At the binary-encounter-Bethe (BEB) theory on G0W0 levels//ωB97X-D3(BJ) level, gaseous GeHI3 (name: triiodogermane) (remark: not checked against measurements) shows a 70 eV total electron ionisation (EI) cross-section of 19.9 Å², a 100 eV total electron ionisation (EI) cross-section of 18.0 Å², a 200 eV total electron ionisation (EI) cross-section of 12.9 Å², a 500 eV total electron ionisation (EI) cross-section of 6.99 Å² and a 1000 eV total electron ionisation (EI) cross-section of 4.10 Å². According to binary-encounter-Bethe (BEB) theory on G0W0 levels//ωB97X-D3(BJ), gaseous [CuH]2 (name: copper monohydride dimer) (remark: not checked against measurements) has a 70 eV total electron ionisation (EI) cross-section of 8.69 Å², a 100 eV total electron ionisation (EI) cross-section of 9.12 Å², a 200 eV total electron ionisation (EI) cross-section of 8.69 Å², a 500 eV total electron ionisation (EI) cross-section of 6.30 Å² and a 1000 eV total electron ionisation (EI) cross-section of 4.24 Å². At the binary-encounter-Bethe (BEB) theory on G0W0 levels//ωB97X-D3(BJ) level, gaseous RuF(NH2) (name: amidofluororuthenium) (remark: not checked against measurements) shows a 70 eV total electron ionisation (EI) cross-section of 9.91 Å², a 100 eV total electron ionisation (EI) cross-section of 9.95 Å², a 200 eV total electron ionisation (EI) cross-section of 8.37 Å², a 500 eV total electron ionisation (EI) cross-section of 5.17 Å² and a 1000 eV total electron ionisation (EI) cross-section of 3.20 Å². At the binary-encounter-Bethe (BEB) theory on G0W0 levels//ωB97X-D3(BJ) level, gaseous BMe3(NMe3) (name: trimethyl(trimethylamine)boron) (remark: not checked against measurements) shows a 70 eV total electron ionisation (EI) cross-section of 24.0 Å², a 100 eV total electron ionisation (EI) cross-section of 23.2 Å², a 200 eV total electron ionisation (EI) cross-section of 18.2 Å², a 500 eV total electron ionisation (EI) cross-section of 10.5 Å² and a 1000 eV total electron ionisation (EI) cross-section of 6.35 Å². At the binary-encounter-Bethe (BEB) theory on G0W0 levels//ωB97X-D3(BJ) level, gaseous Y(SMe)3 (name: tris(methanethiolato)yttrium) (remark: not checked against measurements) shows a 70 eV total electron ionisation (EI) cross-section of 27.1 Å², a 100 eV total electron ionisation (EI) cross-section of 25.4 Å², a 200 eV total electron ionisation (EI) cross-section of 19.2 Å², a 500 eV total electron ionisation (EI) cross-section of 10.8 Å² and a 1000 eV total electron ionisation (EI) cross-section of 6.46 Å². At the binary-encounter-Bethe (BEB) theory on G0W0 levels//ωB97X-D3(BJ) level, gaseous CuCl(NMe3) (name: chloro(trimethylamine)copper) (remark: not checked against measurements) shows a 70 eV total electron ionisation (EI) cross-section of 17.6 Å², a 100 eV total electron ionisation (EI) cross-section of 17.8 Å², a 200 eV total electron ionisation (EI) cross-section of 15.2 Å², a 500 eV total electron ionisation (EI) cross-section of 9.66 Å² and a 1000 eV total electron ionisation (EI) cross-section of 6.09 Å². At the binary-encounter-Bethe (BEB) theory on G0W0 levels//ωB97X-D3(BJ) level, gaseous GeFI (name: fluoroiodogermylene) (remark: not checked against measurements) shows a 70 eV total electron ionisation (EI) cross-section of 9.82 Å², a 100 eV total electron ionisation (EI) cross-section of 9.23 Å², a 200 eV total electron ionisation (EI) cross-section of 7.04 Å², a 500 eV total electron ionisation (EI) cross-section of 4.04 Å² and a 1000 eV total electron ionisation (EI) cross-section of 2.43 Å². According to binary-encounter-Bethe (BEB) theory on G0W0 levels//ωB97X-D3(BJ), gaseous VBr4 (name: vanadium tetrabromide) (remark: not checked against measurements) has a 70 eV total electron ionisation (EI) cross-section of 20.1 Å², a 100 eV total electron ionisation (EI) cross-section of 19.0 Å², a 200 eV total electron ionisation (EI) cross-section of 14.5 Å², a 500 eV total electron ionisation (EI) cross-section of 8.27 Å² and a 1000 eV total electron ionisation (EI) cross-section of 4.96 Å². According to binary-encounter-Bethe (BEB) theory on G0W0 levels//ωB97X-D3(BJ), gaseous Ru(C2H4)(CO)4 (name: tetracarbonyl(ethylene)ruthenium) (remark: not checked against measurements) has a 70 eV total electron ionisation (EI) cross-section of 23.3 Å², a 100 eV total electron ionisation (EI) cross-section of 23.3 Å², a 200 eV total electron ionisation (EI) cross-section of 19.4 Å², a 500 eV total electron ionisation (EI) cross-section of 11.8 Å² and a 1000 eV total electron ionisation (EI) cross-section of 7.28 Å². At the binary-encounter-Bethe (BEB) theory on G0W0 levels//ωB97X-D3(BJ) level, gaseous SnCpCl3 (name: trichloro(cyclopentadienyl)tin) (remark: not checked against measurements) shows a 70 eV total electron ionisation (EI) cross-section of 25.3 Å², a 100 eV total electron ionisation (EI) cross-section of 24.2 Å², a 200 eV total electron ionisation (EI) cross-section of 18.7 Å², a 500 eV total electron ionisation (EI) cross-section of 10.7 Å² and a 1000 eV total electron ionisation (EI) cross-section of 6.41 Å². At the binary-encounter-Bethe (BEB) theory on G0W0 levels//ωB97X-D3(BJ) level, gaseous ZrS2 (name: zirconium disulfide) (remark: not checked against measurements) shows a 70 eV total electron ionisation (EI) cross-section of 15.0 Å², a 100 eV total electron ionisation (EI) cross-section of 13.7 Å², a 200 eV total electron ionisation (EI) cross-section of 10.1 Å², a 500 eV total electron ionisation (EI) cross-section of 5.57 Å² and a 1000 eV total electron ionisation (EI) cross-section of 3.30 Å². At the binary-encounter-Bethe (BEB) theory on G0W0 levels//ωB97X-D3(BJ) level, gaseous AlMe3(SMe2) (name: (dimethyl sulfide)trimethylaluminium) (remark: not checked against measurements) shows a 70 eV total electron ionisation (EI) cross-section of 23.8 Å², a 100 eV total electron ionisation (EI) cross-section of 22.6 Å², a 200 eV total electron ionisation (EI) cross-section of 17.3 Å², a 500 eV total electron ionisation (EI) cross-section of 9.85 Å² and a 1000 eV total electron ionisation (EI) cross-section of 5.89 Å². According to binary-encounter-Bethe (BEB) theory on G0W0 levels//ωB97X-D3(BJ), gaseous SeHI (name: hydridoiodoselenium) (remark: not checked against measurements) has a 70 eV total electron ionisation (EI) cross-section of 10.3 Å², a 100 eV total electron ionisation (EI) cross-section of 9.39 Å², a 200 eV total electron ionisation (EI) cross-section of 6.76 Å², a 500 eV total electron ionisation (EI) cross-section of 3.68 Å² and a 1000 eV total electron ionisation (EI) cross-section of 2.16 Å². At the binary-encounter-Bethe (BEB) theory on G0W0 levels//ωB97X-D3(BJ) level, gaseous Pd(PF3) (name: (trifluorophosphine)palladium) (remark: not checked against measurements) shows a 70 eV total electron ionisation (EI) cross-section of 12.9 Å², a 100 eV total electron ionisation (EI) cross-section of 13.2 Å², a 200 eV total electron ionisation (EI) cross-section of 11.4 Å², a 500 eV total electron ionisation (EI) cross-section of 7.25 Å² and a 1000 eV total electron ionisation (EI) cross-section of 4.54 Å². According to binary-encounter-Bethe (BEB) theory on G0W0 levels//ωB97X-D3(BJ), gaseous mmp (name: 1-methoxy-2-methyl-2-propoxyl radical) (remark: not checked against measurements) has a 70 eV total electron ionisation (EI) cross-section of 17.1 Å², a 100 eV total electron ionisation (EI) cross-section of 17.0 Å², a 200 eV total electron ionisation (EI) cross-section of 13.9 Å², a 500 eV total electron ionisation (EI) cross-section of 8.28 Å² and a 1000 eV total electron ionisation (EI) cross-section of 5.06 Å². According to binary-encounter-Bethe (BEB) theory on G0W0 levels//ωB97X-D3(BJ), gaseous Sn(O2CH)2 (name: bis(formato)tin) (remark: not checked against measurements) has a 70 eV total electron ionisation (EI) cross-section of 13.5 Å², a 100 eV total electron ionisation (EI) cross-section of 13.6 Å², a 200 eV total electron ionisation (EI) cross-section of 11.4 Å², a 500 eV total electron ionisation (EI) cross-section of 6.98 Å² and a 1000 eV total electron ionisation (EI) cross-section of 4.30 Å². At the binary-encounter-Bethe (BEB) theory on G0W0 levels//ωB97X-D3(BJ) level, gaseous BiI (name: bismuth monoiodide) (remark: not checked against measurements) shows a 70 eV total electron ionisation (EI) cross-section of 10.9 Å², a 100 eV total electron ionisation (EI) cross-section of 9.69 Å², a 200 eV total electron ionisation (EI) cross-section of 6.78 Å², a 500 eV total electron ionisation (EI) cross-section of 3.62 Å² and a 1000 eV total electron ionisation (EI) cross-section of 2.11 Å². According to binary-encounter-Bethe (BEB) theory on G0W0 levels//ωB97X-D3(BJ), gaseous Pt(CO)2(NH3) (name: amminedicarbonylplatinum) (remark: not checked against measurements) has a 70 eV total electron ionisation (EI) cross-section of 17.4 Å², a 100 eV total electron ionisation (EI) cross-section of 17.2 Å², a 200 eV total electron ionisation (EI) cross-section of 14.1 Å², a 500 eV total electron ionisation (EI) cross-section of 8.53 Å² and a 1000 eV total electron ionisation (EI) cross-section of 5.24 Å². At the binary-encounter-Bethe (BEB) theory on G0W0 levels//ωB97X-D3(BJ) level, gaseous WSF (name: fluorosulfidotungsten) (remark: not checked against measurements) shows a 70 eV total electron ionisation (EI) cross-section of 10.5 Å², a 100 eV total electron ionisation (EI) cross-section of 10.1 Å², a 200 eV total electron ionisation (EI) cross-section of 8.00 Å², a 500 eV total electron ionisation (EI) cross-section of 4.73 Å² and a 1000 eV total electron ionisation (EI) cross-section of 2.88 Å². At the binary-encounter-Bethe (BEB) theory on G0W0 levels//ωB97X-D3(BJ) level, gaseous Ti(OMe)4(NHMe2) (name: (dimethylamine)tetramethoxotitanium) (remark: not checked against measurements) shows a 70 eV total electron ionisation (EI) cross-section of 33.1 Å², a 100 eV total electron ionisation (EI) cross-section of 32.8 Å², a 200 eV total electron ionisation (EI) cross-section of 26.7 Å², a 500 eV total electron ionisation (EI) cross-section of 16.0 Å² and a 1000 eV total electron ionisation (EI) cross-section of 9.79 Å². According to binary-encounter-Bethe (BEB) theory on G0W0 levels//ωB97X-D3(BJ), gaseous La(NH2)3 (name: triamidolanthanum) (remark: not checked against measurements) has a 70 eV total electron ionisation (EI) cross-section of 15.7 Å², a 100 eV total electron ionisation (EI) cross-section of 15.1 Å², a 200 eV total electron ionisation (EI) cross-section of 11.9 Å², a 500 eV total electron ionisation (EI) cross-section of 6.90 Å² and a 1000 eV total electron ionisation (EI) cross-section of 4.16 Å². At the binary-encounter-Bethe (BEB) theory on G0W0 levels//ωB97X-D3(BJ) level, gaseous FeBr2(CO)4 (name: dibromotetracarbonyliron) (remark: not checked against measurements) shows a 70 eV total electron ionisation (EI) cross-section of 23.1 Å², a 100 eV total electron ionisation (EI) cross-section of 23.0 Å², a 200 eV total electron ionisation (EI) cross-section of 19.2 Å², a 500 eV total electron ionisation (EI) cross-section of 11.9 Å² and a 1000 eV total electron ionisation (EI) cross-section of 7.36 Å². At the binary-encounter-Bethe (BEB) theory on G0W0 levels//ωB97X-D3(BJ) level, gaseous SnHBr2 (name: dibromohydridotin) (remark: not checked against measurements) shows a 70 eV total electron ionisation (EI) cross-section of 13.2 Å², a 100 eV total electron ionisation (EI) cross-section of 12.1 Å², a 200 eV total electron ionisation (EI) cross-section of 8.82 Å², a 500 eV total electron ionisation (EI) cross-section of 4.84 Å² and a 1000 eV total electron ionisation (EI) cross-section of 2.85 Å². According to binary-encounter-Bethe (BEB) theory on Hartree-Fock orbitals with an ωB97M-V threshold, gaseous Y(vinyl)3 (name: trivinylyttrium) (remark: not checked against measurements) has a 70 eV total electron ionisation (EI) cross-section of 19.2 Å², a 100 eV total electron ionisation (EI) cross-section of 18.5 Å², a 200 eV total electron ionisation (EI) cross-section of 14.4 Å², a 500 eV total electron ionisation (EI) cross-section of 8.36 Å² and a 1000 eV total electron ionisation (EI) cross-section of 5.05 Å². At the binary-encounter-Bethe (BEB) theory on G0W0 levels//ωB97X-D3(BJ) level, gaseous PMe (name: methylphosphorus) (remark: not checked against measurements) shows a 70 eV total electron ionisation (EI) cross-section of 7.19 Å², a 100 eV total electron ionisation (EI) cross-section of 6.72 Å², a 200 eV total electron ionisation (EI) cross-section of 5.03 Å², a 500 eV total electron ionisation (EI) cross-section of 2.82 Å² and a 1000 eV total electron ionisation (EI) cross-section of 1.67 Å². According to binary-encounter-Bethe (BEB) theory on G0W0 levels//ωB97X-D3(BJ), gaseous Cu(acac)(C2Me2) (name: (acetylacetonato)(2-butyne)copper) (remark: not checked against measurements) has a 70 eV total electron ionisation (EI) cross-section of 29.4 Å², a 100 eV total electron ionisation (EI) cross-section of 29.5 Å², a 200 eV total electron ionisation (EI) cross-section of 24.9 Å², a 500 eV total electron ionisation (EI) cross-section of 15.6 Å² and a 1000 eV total electron ionisation (EI) cross-section of 9.73 Å². At the binary-encounter-Bethe (BEB) theory on G0W0 levels//ωB97X-D3(BJ) level, gaseous GaMe2(SMe) (name: (methanethiolato)dimethylgallium) (remark: not checked against measurements) shows a 70 eV total electron ionisation (EI) cross-section of 17.0 Å², a 100 eV total electron ionisation (EI) cross-section of 16.3 Å², a 200 eV total electron ionisation (EI) cross-section of 12.8 Å², a 500 eV total electron ionisation (EI) cross-section of 7.62 Å² and a 1000 eV total electron ionisation (EI) cross-section of 4.69 Å². At the binary-encounter-Bethe (BEB) theory on G0W0 levels//ωB97X-D3(BJ) level, gaseous BF(NH3) (name: amminefluoroboron) (remark: not checked against measurements) shows a 70 eV total electron ionisation (EI) cross-section of 6.30 Å², a 100 eV total electron ionisation (EI) cross-section of 6.27 Å², a 200 eV total electron ionisation (EI) cross-section of 5.18 Å², a 500 eV total electron ionisation (EI) cross-section of 3.15 Å² and a 1000 eV total electron ionisation (EI) cross-section of 1.94 Å². According to binary-encounter-Bethe (BEB) theory on G0W0 levels//ωB97X-D3(BJ), gaseous SnFI2 (name: fluorodiiodotin) (remark: not checked against measurements) has a 70 eV total electron ionisation (EI) cross-section of 15.3 Å², a 100 eV total electron ionisation (EI) cross-section of 14.2 Å², a 200 eV total electron ionisation (EI) cross-section of 10.6 Å², a 500 eV total electron ionisation (EI) cross-section of 5.98 Å² and a 1000 eV total electron ionisation (EI) cross-section of 3.56 Å². At the binary-encounter-Bethe (BEB) theory on G0W0 levels//ωB97X-D3(BJ) level, gaseous Ge(O)Me (name: methyloxogermanium) (remark: not checked against measurements) shows a 70 eV total electron ionisation (EI) cross-section of 8.41 Å², a 100 eV total electron ionisation (EI) cross-section of 8.15 Å², a 200 eV total electron ionisation (EI) cross-section of 6.44 Å², a 500 eV total electron ionisation (EI) cross-section of 3.76 Å² and a 1000 eV total electron ionisation (EI) cross-section of 2.28 Å².